Si2CGe (space group P3m1) | LDA | density of states within about 0.2 eV of the Fermi energy 0.229 states/eV per atom | average Fermi velocity 5.429 10⁵ m/s
AlLa (space group Pm-3m, No. 221) | vdW-DF-C09 | density of states within about 0.2 eV of the Fermi energy 0.462 states/eV per atom | average Fermi velocity 4.026 10⁵ m/s
Cu4PtAl (space group F-43m, No. 216) | r2SCAN | density of states within about 0.2 eV of the Fermi energy 0.351 states/eV per atom | Drude plasma energy ħω_p averaged over directions 5.402 eV | orientation-averaged ρλ product 11.34 10⁻¹⁶ Ω m²
ZrYB4 (space group P6/mmm, No. 191) | LDA | density of states within about 0.2 eV of the Fermi energy 0.234 states/eV per atom
V2NAs (space group P63/mmc, No. 194) | LDA | density of states within about 0.2 eV of the Fermi energy 0.708 states/eV per atom
PbSc (space group Cmcm, No. 63) | MGGAC | density of states within about 0.2 eV of the Fermi energy 0.556 states/eV per atom | average Fermi velocity 4.778 10⁵ m/s
Ti2V (space group P-3m1) | SCAN | density of states within about 0.2 eV of the Fermi energy 1.801 states/eV per atom | average Fermi velocity 2.243 10⁵ m/s
TiHf2N (space group P63/mmc, No. 194) | r2SCAN+SOC | density of states within about 0.2 eV of the Fermi energy 0.780 states/eV per atom
cubic GaFeMn2, (001)-plane biaxial strain: -3% | HSE06 | density of states within about 0.2 eV of the Fermi energy 0.415 states/eV per atom | DOS spin polarization near EF -41.68 % | max. atomic spin moment ms 4.185 μ_B
SrMgPtGe2 (space group I-4m2) | WC | density of states within about 0.2 eV of the Fermi energy 0.336 states/eV per atom
PtRh2Sc (space group P4/mmm, No. 123) | r2SCAN+rVV10 | density of states within about 0.2 eV of the Fermi energy 0.767 states/eV per atom | average Fermi velocity 4.820 10⁵ m/s
orthorhombic B19 titanium nickelide | PBEsol (remark: doubtful: it relaxed to a cell whose proportions differ from the given one's by over 8%) | density of states within about 0.2 eV of the Fermi energy 1.085 states/eV per atom | average Fermi velocity 2.739 10⁵ m/s
ZnPd3 (space group Pm-3m, No. 221), (001)-plane biaxial strain: +0.75% | r2SCAN+rVV10 | density of states within about 0.2 eV of the Fermi energy 0.995 states/eV per atom | average Fermi velocity 3.692 10⁵ m/s
BaRh2Zn3 (space group P6/mmm) | r2SCAN | density of states within about 0.2 eV of the Fermi energy 0.241 states/eV per atom
Al3Li2NiY3 (space group P-62m, No. 189) | vdW-DF-cx | density of states within about 0.2 eV of the Fermi energy 0.967 states/eV per atom | max. atomic spin moment ms 0.000 μ_B
Re3Nb (space group P42/mmc, No. 131) | PBEsol | density of states within about 0.2 eV of the Fermi energy 0.855 states/eV per atom